## Ti2MnFePt2Ga2 (space group P-4m2, tetragonal)
r2SCAN results
states at the Fermi level per eV per atom of its element (Ti 3d): 0.91
states at the Fermi level per eV per atom of its element (Mn 3d): 1.25
states at the Fermi level per eV per atom of its element (Fe 3d): 0.43
states at the Fermi level per eV per atom of its element (Pt 5d): 0.28
states at the Fermi level per eV per atom of its element (Ga 4s): 0.032
states at the Fermi level per eV per atom of its element (Ga 4p): 0.14